Calculations on Co2AgAl [No. 156] (+2% [1-100] uniaxial strain) with EAM (force field) yield an energy relative to the unstrained cell of 2.182 meV/atom and a uniaxial stress, positive in tension of 2.500 GPa.

With PBEsol, we obtain for K2YBiS4 [No. 10] (+2.25% [100] uniaxial strain, lateral dimensions fixed) an energy relative to the unstrained cell of 3.602 meV/atom and a uniaxial stress, positive in tension of 1.954 GPa.

Calculations on GaAl4N2P3 [I-4m2] (-0.8% biaxial strain in the (001) plane) with LDA yield an energy relative to the unstrained cell of 1.017 meV/atom and a mean in-plane stress, positive in tension of -1.312 GPa.

Calculations on AgIn3Sb2Te2 [No. 115] (+3% (001) biaxial strain, out-of-plane dimension fixed) with r2SCAN yield an energy relative to the unstrained cell of 16.39 meV/atom and a mean in-plane stress, positive in tension of 2.382 GPa.

Calculations on PdAuNiSn2 [No. 156] (+1% (10-10) biaxial strain, out-of-plane dimension fixed) with MACE-MPA-0 (machine-learned potential) yield an energy relative to the unstrained cell of 2.512 meV/atom and a mean in-plane stress, positive in tension of 2.063 GPa.

With rev-vdW-DF2, we obtain for Hg4ZnSe2Te3 [No. 160] (-3% (11-20) biaxial strain, out-of-plane dimension fixed) an energy relative to the unstrained cell of 17.29 meV/atom and a mean in-plane stress, positive in tension of -3.068 GPa.

Calculations on B6P2AsSb3 [No. 156] (-2.4% biaxial strain parallel to (10-10)) with r2SCAN+rVV10 yield an energy relative to the unstrained cell of 19.00 meV/atom and a mean in-plane stress, positive in tension of -8.761 GPa.

With r2SCAN+D3(BJ), we obtain for TeS2 [No. 166] (+3.6% [11-20] uniaxial strain, lateral dimensions fixed) an energy relative to the unstrained cell of 9.268 meV/atom and a uniaxial stress, positive in tension of 3.288 GPa.

Calculations on NH4At [No. 44] (+1% biaxial strain parallel to (001)) with N12 yield an energy relative to the unstrained cell of 0.037 meV/atom and a mean in-plane stress, positive in tension of 0.177 GPa.

With CHGNet 0.3.0 (machine-learned potential), we obtain for rock-salt HfN (+1.6% [111] uniaxial strain) an energy relative to the unstrained cell of 1.018 meV/atom and a uniaxial stress, positive in tension of 1.711 GPa.

Calculations on ordered Cd0.6Hg0.4Se [No. 119] (-2% [100] uniaxial strain) with LDA yield an energy relative to the unstrained cell of 1.588 meV/atom and a uniaxial stress, positive in tension of -0.915 GPa.

With SOGGA11, we obtain for In4AlPAs4 [No. 44] (+1% [100] uniaxial strain) an energy relative to the unstrained cell of 0.462 meV/atom and a uniaxial stress, positive in tension of 0.605 GPa.

Calculations on CuPN2 [I-42d] (+0.8% uniaxial strain along [001]) with r2SCAN yield an energy relative to the unstrained cell of 0.386 meV/atom and a uniaxial stress, positive in tension of 1.805 GPa.

Calculations on ordered Ge0.25Si0.75 [No. 115] (+0.75% biaxial strain parallel to (001)) with PET-OMAD-S (machine-learned potential) yield an energy relative to the unstrained cell of 0.953 meV/atom and a mean in-plane stress, positive in tension of 0.982 GPa.

Calculations on Zr2SSe2Te [No. 6] (+1.6% [001] uniaxial strain) with r2SCAN+D3(BJ) yield an energy relative to the unstrained cell of 2.109 meV/atom and a uniaxial stress, positive in tension of 1.587 GPa.

With optB88-vdW, we obtain for GeSiC [No. 44] (+3% [100] uniaxial strain) an energy relative to the unstrained cell of 9.876 meV/atom and a uniaxial stress, positive in tension of 7.045 GPa.